First-principles data

| compound | space group | theory | result |
|---|---|---|---|
| As1 Ca1 Li1 | #62 | optB86b-vdW | density 3.35 g/cm³; energy above competing phases -84 meV/atom |
| scandium(III) iodide (ScI3) | #148 | r2SCAN+rVV10 | highest vibration at Γ, without the longitudinal shift 256 cm⁻¹; strongest Raman line between 120 and 400 cm⁻¹ 123 cm⁻¹; scattering efficiency of the strongest Raman line between 120 and 400 cm⁻¹ 1187.4 10⁻⁹ per cm and steradian; scattering efficiency of all the Raman lines between 120 and 400 cm⁻¹, longitudinal ones aside 1404.6 10⁻⁹ per cm and steradian; share of the strongest Raman line between 120 and 400 cm⁻¹ in the spectrum's area 54 % |